Ta5Pt (C2/m) was studied in EAM (force field), where its bulk modulus B equals 190 GPa.